Relaxed structures from a DFT study of these cases:
- an O dangling bond (backed by two Al) with F in place of the O near the interface of amorphous Al2O3 on monolayer WSe2
- an O dangling bond (backed by two Al) near the interface of amorphous Al2O3 on monolayer WSe2

They can include metastable forms and reference structures, such as a clean host or a free molecule. Learned potentials proposed many of the starting structures, and made any amorphous part.

A periodic cell (Al64H7O100Se32W16, charge -1), relaxed in r2SCAN+rVV10:
219
Lattice="13.1978 0 0 0 11.4296 0 0 0 19.3007" pbc="T T T"
Se 4 0.965 1.543
Se 4.004 6.651 1.525
Se 2.342 9.534 1.535
Se 5.657 9.533 1.521
Se 0.706 0.95 1.591
Se 7.314 0.967 1.555
Se 10.603 0.969 1.596
Se 2.339 3.807 1.558
Se 5.653 3.809 1.559
Se 8.944 3.834 1.601
Se 12.225 3.853 1.636
Se 0.679 6.671 1.575
Se 7.318 6.658 1.553
Se 10.591 6.699 1.613
Se 8.961 9.533 1.561
Se 12.233 9.544 1.572
W 2.365 0.01 3.218
W 5.651 0.007 3.205
W 8.943 0.003 3.238
W 3.995 2.863 3.225
W 7.298 2.862 3.239
W 2.363 5.713 3.212
W 5.653 5.721 3.216
W 0.696 8.591 3.217
W 4.009 8.563 3.178
W 7.293 8.573 3.202
W 12.256 0.007 3.255
W 0.707 2.866 3.252
W 10.58 2.869 3.27
W 8.948 5.729 3.267
W 12.228 5.746 3.275
W 10.597 8.588 3.261
Se 2.379 9.517 4.844
Se 10.589 0.949 4.919
Se 0.724 0.956 4.902
Se 4.012 0.955 4.888
Se 7.285 0.952 4.898
Se 2.36 3.822 4.907
Se 5.642 3.82 4.896
Se 8.924 3.816 4.933
Se 12.248 3.823 4.93
Se 0.721 6.682 4.87
Se 4.007 6.673 4.868
Se 7.284 6.687 4.899
Se 5.634 9.524 4.855
Se 8.914 9.52 4.887
Se 12.26 9.535 4.916
Se 10.581 6.691 4.957
H 1.226 7.172 7.017
H 1.953 10.315 7.041
O 12.495 0.287 7.64
O 9.424 5.073 7.681
O 9.753 10.325 7.728
H 7.468 8.402 7.754
O 6.989 9.25 7.802
O 1.436 2.193 7.883
O 1.587 10.125 7.911
Al 10.724 0.594 8.049
O 11.443 2.564 8.04
O 6.782 6.142 8.036
O 1.176 7.279 7.983
O 4.167 7.431 8.12
O 6.57 0.326 8.24
O 9.058 1.098 8.229
O 7.124 3.362 8.317
Al 8.071 10.885 8.345
O 4.299 1.848 8.39
Al 13.033 1.896 8.375
Al 10.787 4.288 8.436
O 12.086 5.498 8.385
O 12.078 8.741 8.391
O 4.403 4.626 8.493
Al 5.343 8.839 8.496
Al 13.056 10.277 8.541
Al 7.953 5.016 8.569
Al 5.419 3.2 8.668
Al 12.696 7.053 8.74
O 4.234 10.173 8.732
Al 5.315 6.231 8.884
Al 5.054 0.316 8.997
Al 2.642 7.181 8.985
Al 10.546 9.46 9.018
Al 2.624 1.913 9.062
Al 8.336 2.352 9.145
Al 2.478 10.11 9.523
O 9.595 3.48 9.641
O 11.355 11.009 9.653
O 5.909 7.913 9.844
O 2.296 5.693 9.864
O 9.759 8.246 9.932
O 2.675 0.387 10.006
O 0.701 9.997 10.074
O 8.338 10.486 10.109
O 13.123 1.708 10.19
Al 3.626 4.479 10.166
O 2.775 8.417 10.27
O 2.486 3.074 10.43
O 5.318 3.319 10.497
O 7.688 4.957 10.52
O 0.003 7.244 10.461
O 7.706 1.73 10.635
O 4.887 5.801 10.626
O 5.085 0.61 10.723
O 10.621 5.57 10.834
Al 11.921 0.678 11.113
Al 0.955 5.851 11.065
Al 8.521 8.981 11.133
Al 9.315 4.415 11.156
O 0.038 4.376 11.327
Al 8.534 0.286 11.443
Al 10.682 7.272 11.369
Al 13.129 9.225 11.447
Al 6.114 1.802 11.532
Al 0.888 2.702 11.515
Al 6.123 4.729 11.467
Al 5.721 7.713 11.537
Al 3.504 0.56 11.654
O 10.221 0.922 11.671
O 11.43 8.875 11.785
O 9.068 7.519 12.05
Al 2.735 7.987 12.036
O 6.864 8.962 12.03
O 10.408 3.486 12.244
Al 11.679 4.768 12.209
O 12.641 10.849 12.262
O 2.062 6.29 12.406
O 3.555 10.374 12.377
O 1.824 1.073 12.51
O 9.034 10.116 12.517
O 7.034 0.442 12.564
O 12.54 1.854 12.635
O 6.593 3.315 12.615
O 6.446 6.337 12.583
O 1.233 8.784 12.595
O 11.735 6.523 12.742
O 4.359 7.727 12.674
O 4.3 1.905 12.783
O 1.804 3.504 13.059
O 4.46 4.763 13.052
Al 10.777 10.005 13.122
Al 10.583 1.935 13.229
O 8.729 5.146 13.201
Al 8.086 6.759 13.189
Al 0.293 0.529 13.479
Al 7.328 9.679 13.618
Al 2.661 5.096 13.714
O 8.707 2.21 13.812
Al 5.031 6.401 13.811
Al 2.741 1.967 13.874
Al 5.177 3.22 13.891
Al 7.926 3.778 13.86
O 12.2 4.303 13.856
O 10.797 0.091 14.079
Al 7.483 1.012 14.146
Al 3.913 10.344 14.056
Al 1.163 9.017 14.32
Al 0.48 3.586 14.354
Al 11.82 7.106 14.359
O 7.85 8.056 14.374
O 10.961 8.716 14.44
O 5.551 9.96 14.613
O 0.48 10.589 14.733
O 3.311 0.453 14.838
O 0.929 1.899 14.847
O 6.527 4.32 14.844
O 3.553 6.219 14.828
O 7.902 10.889 14.816
O 6.115 1.824 14.924
O 2.855 9.108 14.874
O 10.98 2.335 15.001
O 3.645 3.21 14.953
O 1.391 4.965 15.011
O 0.22 7.692 15.015
Al 11.207 4.082 15.343
O 11.121 5.976 15.541
O 5.85 6.922 15.461
Al 10.631 0.678 15.758
O 9.434 4.205 15.975
Al 7.559 7.657 16.113
Al 10.56 8.971 16.177
O 12.807 3.648 16.26
Al 4.38 6.455 16.343
O 8.953 1.226 16.442
Al 5.75 10.178 16.384
Al 6.611 4.734 16.544
Al 3.211 0.544 16.606
O 12.239 0.555 16.569
Al 0.275 1.895 16.649
O 9.401 7.729 16.568
O 9.914 10.503 16.578
Al 0.198 10.618 16.568
Al 8.223 10.94 16.565
Al 6.073 1.795 16.697
Al 3.619 3.506 16.708
Al 0.889 4.865 16.698
Al 9.658 5.952 16.706
Al 3.026 8.999 16.678
Al 0.197 7.855 16.828
O 7.154 9.237 16.839
O 7.767 5.996 16.9
O 12.15 9.108 16.944
Al 8.964 2.849 17.037
O 4.837 4.819 16.992
O 4.064 10.422 16.977
O 6.58 0.18 17.087
O 1.511 0.55 17.073
O 1.347 9.226 17.064
O 4.322 1.896 17.153
O 7.144 3.137 17.252
O 2.031 3.687 17.343
O 3.742 7.633 17.366
O 0.396 6.304 17.5
O 10.235 2.876 18.247
O 10.481 5.5 18.202
H 11.393 5.814 18.252
O 12.801 2.21 18.402
H 11.799 2.394 18.356
H 10.422 3.836 18.416
H 13.191 2.945 18.896

A periodic cell (Al64H7O100Se32W16, net moment 1 μB), relaxed in r2SCAN+rVV10:
219
Lattice="13.1978 0 0 0 11.4296 0 0 0 19.3007" pbc="T T T"
Se 0.496 0.639 1.625
Se 3.795 0.647 1.592
Se 7.106 0.655 1.613
Se 10.395 0.665 1.637
Se 2.131 3.501 1.605
Se 5.449 3.496 1.609
Se 8.739 3.517 1.648
Se 3.788 6.34 1.576
Se 7.106 6.348 1.603
Se 0.463 6.352 1.622
Se 2.131 9.209 1.586
Se 5.447 9.218 1.579
Se 8.755 9.221 1.612
Se 12.028 9.221 1.619
Se 12.016 3.546 1.691
Se 10.384 6.377 1.668
W 3.794 8.246 3.234
W 0.5 2.557 3.295
W 3.787 2.551 3.269
W 7.092 2.553 3.295
W 10.379 2.563 3.319
W 2.142 5.407 3.265
W 5.439 5.409 3.264
W 8.737 5.416 3.315
W 12.029 5.434 3.337
W 0.488 8.261 3.27
W 7.087 8.261 3.256
W 10.389 8.272 3.308
W 2.157 11.116 3.26
W 5.443 11.122 3.26
W 8.74 11.122 3.289
W 12.051 11.122 3.29
Se 0.522 0.643 4.926
Se 3.798 0.645 4.933
Se 7.081 0.638 4.947
Se 2.152 3.514 4.948
Se 5.429 3.509 4.943
Se 3.79 6.358 4.923
Se 7.069 6.372 4.944
Se 2.163 9.197 4.905
Se 5.422 9.206 4.908
Se 8.717 9.207 4.936
Se 10.396 0.644 4.956
Se 8.724 3.509 4.986
Se 12.048 3.507 4.985
Se 0.51 6.365 4.958
Se 10.372 6.378 5.004
Se 12.054 9.222 4.956
H 1.537 8.182 7.11
H 1.79 11.272 7.151
H 7.505 8.683 7.64
O 12.394 0.674 7.677
O 6.996 9.502 7.774
O 9.755 10.316 7.75
O 1.556 10.612 7.818
O 1.463 2.242 7.896
Al 10.679 0.451 8.019
O 9.493 5.202 7.977
O 1.413 7.743 7.967
O 6.898 6.189 8.121
O 4.276 7.591 8.096
O 9.159 1.189 8.18
O 7.034 3.454 8.273
O 12.097 6.142 8.278
O 12.214 9.069 8.316
O 6.742 0.654 8.406
O 4.319 1.992 8.391
O 11.777 3.352 8.396
Al 8.101 10.963 8.363
Al 13.038 2.236 8.455
O 4.393 4.827 8.519
Al 5.373 9.007 8.481
O 4.312 10.398 8.603
Al 13.067 10.658 8.6
Al 5.358 3.385 8.683
Al 12.954 7.502 8.691
Al 11.051 4.865 8.797
Al 7.928 4.991 8.789
Al 5.402 6.382 8.879
Al 5.13 0.507 8.998
Al 8.139 2.29 9.02
Al 2.79 7.405 9.029
Al 10.634 9.491 9.022
Al 2.653 2.067 9.082
Al 2.514 10.353 9.375
O 9.282 3.652 9.505
O 11.404 11.086 9.63
O 2.331 5.929 9.841
O 5.997 8.086 9.811
O 9.819 8.269 9.875
O 2.755 0.544 10.032
O 0.786 10.146 10.029
O 8.395 10.543 10.101
O 0.018 1.766 10.22
Al 3.624 4.692 10.194
O 2.962 8.745 10.206
O 2.496 3.258 10.414
O 5.29 3.461 10.515
O 0.16 7.489 10.453
O 7.625 5.066 10.641
O 10.674 5.534 10.608
O 4.949 5.997 10.64
O 5.146 0.687 10.739
O 7.776 1.814 10.663
Al 11.993 0.767 11.134
Al 1.035 6.035 11.11
Al 8.564 9.012 11.108
Al 9.259 4.449 11.185
O 0.093 4.506 11.245
Al 10.725 7.297 11.258
Al 8.594 0.338 11.446
Al 0.026 9.259 11.376
Al 0.939 2.846 11.495
Al 5.792 7.71 11.489
Al 6.186 1.86 11.57
Al 6.051 4.803 11.577
Al 3.565 0.657 11.674
O 10.282 0.96 11.655
O 11.503 8.896 11.707
O 9.112 7.497 11.959
Al 3.044 8.727 11.999
O 6.935 8.978 12.02
O 10.471 3.505 12.124
Al 11.753 4.755 12.154
O 12.677 10.879 12.234
O 3.659 10.408 12.406
O 2.058 6.25 12.471
O 1.359 8.913 12.541
O 9.112 10.132 12.483
O 7.1 0.479 12.566
O 1.919 1.045 12.551
O 12.6 1.895 12.632
O 6.634 3.343 12.639
O 6.482 6.401 12.633
O 11.7 6.509 12.628
O 4.426 7.842 12.632
O 4.355 1.939 12.801
O 4.551 4.821 13.019
O 1.835 3.505 13.054
O 8.792 5.145 13.114
Al 10.871 10.045 13.063
Al 10.632 1.964 13.212
Al 8.148 6.781 13.154
Al 0.36 0.549 13.466
Al 7.421 9.697 13.603
Al 2.679 5.162 13.705
O 8.775 2.247 13.769
O 12.255 4.327 13.81
Al 5.046 6.523 13.804
Al 2.781 2.01 13.896
Al 5.241 3.268 13.917
Al 7.993 3.814 13.882
O 10.86 0.123 14.048
Al 4.004 10.43 14.138
Al 7.561 1.044 14.154
Al 11.854 7.114 14.263
O 7.947 8.073 14.347
Al 1.232 9.022 14.282
Al 0.525 3.605 14.36
O 11.02 8.734 14.365
O 5.633 10.006 14.626
O 0.544 10.6 14.7
O 0.994 1.919 14.85
O 3.612 6.248 14.832
O 2.932 9.152 14.841
O 7.986 10.912 14.794
O 3.388 0.511 14.868
O 6.191 1.86 14.932
O 6.602 4.362 14.858
O 0.261 7.693 14.927
O 11.034 2.368 14.967
O 3.709 3.257 14.952
O 1.45 4.964 15.025
Al 11.259 4.11 15.316
O 11.15 5.997 15.453
O 5.896 7.009 15.451
Al 10.698 0.703 15.731
O 9.466 4.225 15.925
Al 7.622 7.687 16.089
Al 10.621 8.997 16.111
O 12.851 3.665 16.236
Al 4.451 6.485 16.344
O 9.012 1.256 16.403
Al 5.824 10.195 16.406
O 12.305 0.583 16.54
O 9.471 7.757 16.526
O 9.988 10.53 16.541
Al 0.252 10.63 16.531
Al 8.296 10.961 16.547
Al 3.276 0.574 16.642
Al 0.347 1.911 16.646
Al 6.683 4.751 16.563
Al 6.14 1.819 16.707
Al 3.679 3.54 16.714
Al 0.939 4.874 16.701
Al 9.718 5.984 16.662
Al 3.086 9.013 16.66
Al 0.24 7.862 16.754
O 7.242 9.267 16.827
O 7.829 6.031 16.879
O 12.21 9.129 16.872
Al 9.03 2.873 17.026
O 4.906 4.85 16.991
O 1.399 9.224 16.994
O 4.126 10.438 16.966
O 6.653 0.203 17.084
O 1.571 0.554 17.069
O 4.388 1.929 17.163
O 7.213 3.158 17.263
O 2.083 3.693 17.344
O 3.798 7.656 17.364
O 0.427 6.327 17.46
O 10.584 5.516 18.122
O 10.304 2.901 18.224
H 11.485 5.855 18.192
O 12.906 2.226 18.4
H 11.912 2.425 18.379
H 10.501 3.859 18.392
H 0.138 2.91 18.931

A periodic cell (Al64H7O100Se32W16, charge +1), relaxed in r2SCAN+rVV10:
219
Lattice="13.1978 0 0 0 11.4296 0 0 0 19.3007" pbc="T T T"
Se 3.807 0.773 1.612
Se 7.123 0.774 1.617
Se 2.156 3.623 1.619
Se 5.468 3.622 1.641
Se 3.8 6.461 1.596
Se 7.127 6.467 1.625
Se 2.154 9.337 1.596
Se 5.466 9.344 1.605
Se 8.766 9.342 1.623
Se 12.041 9.33 1.643
Se 0.513 0.765 1.654
Se 10.417 0.793 1.65
Se 8.753 3.648 1.673
Se 12.038 3.656 1.698
Se 0.476 6.472 1.654
Se 10.407 6.5 1.682
W 0.533 2.698 3.319
W 3.801 2.67 3.295
W 7.113 2.651 3.314
W 10.388 2.695 3.336
W 2.154 5.52 3.289
W 5.453 5.548 3.289
W 8.782 5.555 3.346
W 0.526 8.394 3.293
W 3.808 8.366 3.252
W 7.109 8.371 3.276
W 10.379 8.397 3.333
W 2.171 11.234 3.284
W 8.765 11.248 3.299
W 12.059 11.227 3.308
W 5.461 11.263 3.28
W 12.029 5.524 3.363
Se 0.53 0.766 4.943
Se 3.803 6.482 4.948
Se 2.192 9.324 4.934
Se 5.444 9.335 4.92
Se 3.814 0.764 4.961
Se 7.102 0.755 4.975
Se 10.41 0.767 4.968
Se 2.175 3.635 4.987
Se 5.456 3.633 4.96
Se 8.738 3.631 5.01
Se 12.063 3.616 5.015
Se 0.519 6.485 4.971
Se 7.091 6.495 4.977
Se 10.395 6.5 5.049
Se 8.724 9.34 4.961
Se 12.067 9.336 4.973
H 1.472 8.348 7.245
H 1.721 11.322 7.252
O 12.358 0.601 7.663
O 9.741 10.292 7.735
O 9.501 5.323 7.809
H 7.483 8.452 7.791
O 7.017 9.311 7.777
O 1.509 10.552 7.803
O 1.452 2.143 7.862
O 1.384 7.706 7.964
Al 10.646 0.427 8.079
O 6.871 6.171 8.068
O 4.26 7.524 8.086
O 6.613 0.397 8.231
O 9.106 1.149 8.198
O 11.731 3.271 8.242
O 7.124 3.417 8.282
O 12.137 6.011 8.275
O 12.185 8.995 8.312
O 4.329 1.945 8.371
Al 13.013 2.182 8.42
Al 8.054 10.878 8.358
O 4.429 4.737 8.493
Al 5.36 8.946 8.485
O 4.238 10.3 8.589
Al 13.024 10.595 8.609
Al 5.43 3.308 8.683
Al 10.94 4.784 8.696
Al 8.015 5.037 8.689
Al 12.92 7.415 8.703
Al 5.394 6.319 8.876
Al 5.078 0.412 8.962
Al 2.773 7.353 9.019
Al 10.602 9.437 9.007
Al 2.657 2.016 9.055
Al 8.318 2.386 9.097
Al 2.479 10.284 9.383
O 9.427 3.662 9.56
O 11.379 11.035 9.635
O 2.317 5.863 9.802
O 5.958 8.022 9.823
O 9.801 8.228 9.881
O 2.735 0.491 10.003
O 0.756 10.097 10.031
Al 3.621 4.628 10.15
O 8.385 10.492 10.092
O 13.177 1.746 10.19
O 2.921 8.672 10.215
O 2.49 3.204 10.382
O 5.324 3.381 10.5
O 0.133 7.438 10.459
O 7.74 1.737 10.599
O 7.652 5.046 10.585
O 10.697 5.542 10.631
O 4.93 5.912 10.623
O 5.129 0.618 10.705
Al 11.979 0.742 11.139
Al 1.036 5.993 11.093
Al 8.569 8.977 11.117
Al 9.291 4.474 11.187
O 0.101 4.468 11.251
Al 10.732 7.269 11.277
Al 8.579 0.3 11.426
Al 0.007 9.218 11.386
Al 6.159 1.82 11.519
Al 0.929 2.805 11.482
Al 6.082 4.762 11.525
Al 5.791 7.688 11.505
O 10.263 0.95 11.641
Al 3.554 0.594 11.652
O 11.486 8.874 11.713
O 9.122 7.479 11.984
Al 3.013 8.627 12.009
O 6.937 8.948 12.023
O 10.472 3.499 12.153
Al 11.759 4.746 12.153
O 12.666 10.853 12.233
O 2.082 6.249 12.439
O 3.631 10.343 12.389
O 7.088 0.456 12.54
O 1.909 1.013 12.529
O 9.105 10.114 12.483
O 12.601 1.87 12.616
O 6.634 3.307 12.608
O 6.486 6.359 12.611
O 4.429 7.795 12.642
O 1.333 8.874 12.551
O 11.716 6.494 12.654
O 4.352 1.893 12.771
O 1.842 3.477 13.035
O 4.545 4.78 13.021
O 8.785 5.123 13.111
Al 10.863 10.019 13.07
Al 10.621 1.95 13.21
Al 8.143 6.758 13.159
Al 0.353 0.521 13.459
Al 7.418 9.669 13.605
Al 2.686 5.142 13.681
O 8.768 2.22 13.78
Al 7.97 3.777 13.829
O 12.262 4.309 13.816
Al 5.057 6.464 13.798
Al 2.784 1.974 13.869
Al 5.232 3.231 13.891
O 10.855 0.105 14.043
Al 7.539 1.019 14.124
Al 3.996 10.385 14.115
Al 0.535 3.58 14.34
Al 11.861 7.091 14.284
Al 1.222 9 14.288
O 7.943 8.049 14.354
O 11.026 8.713 14.378
O 5.628 9.975 14.615
O 0.536 10.577 14.707
O 3.379 0.472 14.845
O 0.984 1.891 14.836
O 6.608 4.329 14.837
O 3.614 6.219 14.826
O 2.923 9.12 14.842
O 7.975 10.901 14.789
O 6.177 1.831 14.913
O 3.706 3.21 14.94
O 11.041 2.346 14.969
O 1.458 4.939 15.008
O 0.267 7.67 14.95
Al 11.271 4.089 15.318
O 11.174 5.979 15.489
O 5.909 6.955 15.452
Al 10.694 0.68 15.727
O 9.515 4.208 15.986
Al 7.627 7.659 16.096
Al 10.623 8.97 16.119
O 12.863 3.642 16.247
Al 4.451 6.457 16.337
O 9.032 1.235 16.439
Al 5.823 10.177 16.391
Al 6.686 4.734 16.537
O 9.472 7.732 16.542
O 9.983 10.502 16.534
Al 0.25 10.605 16.534
Al 8.296 10.947 16.539
Al 3.271 0.551 16.616
O 12.295 0.554 16.555
Al 0.328 1.883 16.625
Al 6.136 1.799 16.686
Al 3.681 3.516 16.695
Al 0.953 4.861 16.686
Al 9.735 5.96 16.693
Al 3.087 8.988 16.655
Al 0.243 7.839 16.768
O 7.235 9.243 16.827
O 7.837 6.001 16.895
O 12.21 9.104 16.895
Al 9.031 2.855 17.047
O 4.911 4.821 16.983
O 1.403 9.205 17.016
O 4.124 10.418 16.961
O 6.651 0.186 17.08
O 1.566 0.543 17.067
O 4.384 1.902 17.155
O 7.209 3.137 17.253
O 2.104 3.707 17.361
O 3.805 7.632 17.364
O 0.436 6.301 17.478
O 10.591 5.542 18.189
H 11.517 5.824 18.18
O 10.26 2.905 18.306
O 12.891 2.229 18.407
H 11.897 2.427 18.376
H 10.465 3.867 18.437
H 0.121 2.984 18.834

A periodic cell (Al64H7O100Se32W16, charge -1), relaxed in r2SCAN+rVV10:
219
Lattice="13.1978 0 0 0 11.4296 0 0 0 19.3007" pbc="T T T"
Se 4.034 1.009 1.544
Se 4.04 6.695 1.526
Se 2.378 9.579 1.536
Se 5.691 9.577 1.521
Se 0.742 0.993 1.592
Se 7.348 1.011 1.554
Se 10.638 1.01 1.597
Se 2.374 3.85 1.559
Se 5.688 3.852 1.559
Se 8.979 3.877 1.601
Se 12.262 3.894 1.635
Se 0.716 6.715 1.575
Se 7.353 6.701 1.551
Se 10.627 6.741 1.61
Se 8.996 9.576 1.56
Se 12.269 9.587 1.571
W 8.977 0.046 3.236
W 2.4 0.054 3.22
W 5.686 0.051 3.204
W 4.031 2.907 3.226
W 7.333 2.905 3.238
W 2.399 5.756 3.213
W 5.689 5.765 3.216
W 0.731 8.635 3.217
W 4.044 8.607 3.179
W 7.328 8.616 3.2
W 12.291 0.05 3.255
W 0.743 2.909 3.254
W 10.615 2.911 3.269
W 8.983 5.773 3.265
W 12.264 5.788 3.273
W 10.633 8.63 3.259
Se 2.415 9.561 4.845
Se 0.758 0.999 4.904
Se 4.048 0.999 4.889
Se 7.32 0.995 4.898
Se 10.622 0.991 4.919
Se 2.395 3.865 4.908
Se 5.678 3.864 4.896
Se 8.959 3.859 4.931
Se 12.282 3.866 4.93
Se 0.756 6.726 4.869
Se 4.043 6.717 4.869
Se 7.32 6.731 4.899
Se 5.67 9.568 4.854
Se 8.949 9.563 4.885
Se 12.294 9.577 4.915
Se 10.617 6.734 4.955
H 1.22 7.184 7.023
H 1.949 10.313 7.045
O 12.49 0.29 7.645
O 9.418 5.078 7.691
O 9.747 10.326 7.735
H 7.462 8.402 7.757
O 6.983 9.249 7.807
O 1.43 2.198 7.891
O 1.582 10.123 7.915
O 11.437 2.567 8.047
O 6.773 6.141 8.037
O 1.169 7.28 7.99
Al 10.719 0.597 8.057
O 4.159 7.431 8.127
O 6.564 0.326 8.243
O 9.052 1.099 8.234
O 7.117 3.362 8.322
Al 8.065 10.886 8.35
O 4.293 1.848 8.396
Al 13.027 1.899 8.381
Al 10.78 4.29 8.445
O 12.08 5.499 8.393
O 12.072 8.742 8.395
O 4.395 4.626 8.498
Al 5.337 8.838 8.503
Al 13.05 10.278 8.545
Al 7.944 5.017 8.574
Al 5.411 3.2 8.674
Al 12.689 7.055 8.746
O 4.228 10.172 8.739
Al 5.308 6.23 8.888
Al 5.048 0.316 9.002
Al 2.635 7.181 8.992
Al 10.54 9.461 9.024
Al 2.618 1.913 9.069
Al 8.329 2.353 9.15
Al 2.471 10.109 9.529
O 9.588 3.479 9.648
O 11.348 11.011 9.658
O 5.904 7.911 9.849
O 2.288 5.693 9.87
O 9.752 8.247 9.937
O 2.668 0.386 10.011
O 0.694 9.996 10.078
O 8.329 10.486 10.114
O 13.116 1.708 10.196
Al 3.618 4.479 10.172
O 2.768 8.417 10.277
O 2.479 3.074 10.437
O 5.311 3.318 10.502
O 7.68 4.957 10.525
O 13.192 7.245 10.467
O 7.698 1.73 10.64
O 4.879 5.801 10.631
O 5.077 0.61 10.728
O 10.613 5.569 10.839
Al 11.914 0.679 11.119
Al 0.946 5.851 11.07
Al 8.512 8.98 11.137
Al 9.307 4.415 11.162
O 0.03 4.376 11.333
Al 8.526 0.285 11.448
Al 10.674 7.272 11.374
Al 6.106 1.802 11.537
Al 0.88 2.702 11.521
Al 6.115 4.729 11.473
Al 5.712 7.711 11.542
Al 13.121 9.225 11.452
Al 3.496 0.559 11.66
O 10.213 0.922 11.677
O 11.422 8.874 11.791
Al 2.726 7.987 12.043
O 6.855 8.961 12.036
O 9.058 7.518 12.054
Al 11.67 4.767 12.214
O 10.4 3.485 12.25
O 12.633 10.848 12.267
O 2.052 6.289 12.412
O 3.546 10.373 12.382
O 1.815 1.072 12.516
O 9.026 10.115 12.522
O 7.026 0.442 12.569
O 12.53 1.853 12.642
O 6.585 3.315 12.621
O 6.437 6.336 12.588
O 1.225 8.784 12.601
O 11.725 6.522 12.748
O 4.351 7.726 12.679
O 4.291 1.904 12.789
O 1.795 3.504 13.065
O 4.45 4.762 13.057
Al 10.768 10.004 13.127
Al 10.574 1.934 13.234
O 8.72 5.145 13.206
Al 8.077 6.759 13.194
Al 0.284 0.528 13.485
Al 7.319 9.677 13.624
Al 2.652 5.095 13.72
O 8.698 2.209 13.817
Al 5.022 6.4 13.816
Al 2.732 1.966 13.879
Al 5.168 3.219 13.896
Al 7.918 3.778 13.866
O 12.191 4.302 13.863
O 10.788 0.09 14.084
Al 3.903 10.343 14.062
Al 7.475 1.011 14.151
Al 1.153 9.016 14.326
Al 0.471 3.585 14.36
Al 11.81 7.104 14.366
O 7.841 8.055 14.379
O 10.952 8.715 14.446
O 5.542 9.958 14.618
O 0.471 10.588 14.739
O 3.302 0.451 14.844
O 6.518 4.32 14.849
O 3.544 6.218 14.833
O 7.892 10.888 14.821
O 6.105 1.823 14.929
O 0.919 1.897 14.854
O 2.845 9.107 14.879
O 10.97 2.333 15.007
O 3.635 3.209 14.958
O 1.382 4.963 15.018
O 0.211 7.69 15.021
Al 11.197 4.081 15.349
O 11.111 5.975 15.548
O 5.84 6.921 15.467
Al 10.621 0.676 15.763
O 9.423 4.205 15.979
Al 7.548 7.656 16.118
Al 10.55 8.97 16.183
O 12.797 3.646 16.266
Al 4.37 6.454 16.349
O 8.943 1.224 16.447
Al 5.74 10.177 16.39
Al 6.601 4.733 16.549
Al 3.201 0.543 16.612
O 12.229 0.553 16.575
O 9.391 7.728 16.573
O 9.904 10.501 16.584
Al 0.188 10.616 16.574
Al 8.213 10.939 16.57
Al 6.063 1.793 16.701
Al 0.265 1.894 16.655
Al 3.608 3.504 16.714
Al 0.879 4.864 16.704
Al 9.647 5.95 16.712
Al 3.016 8.998 16.684
Al 0.187 7.853 16.835
O 7.144 9.236 16.845
O 7.757 5.995 16.906
Al 8.953 2.848 17.041
O 4.826 4.818 16.997
O 12.14 9.106 16.95
O 4.054 10.42 16.982
O 6.569 0.179 17.093
O 1.501 0.548 17.079
O 1.337 9.224 17.07
O 4.312 1.895 17.158
O 7.133 3.136 17.256
O 2.021 3.684 17.349
O 3.731 7.631 17.372
O 0.386 6.302 17.507
O 10.224 2.876 18.25
O 10.468 5.501 18.21
H 11.381 5.813 18.259
O 12.786 2.209 18.408
H 11.784 2.391 18.359
H 10.41 3.836 18.419
H 13.171 2.949 18.899
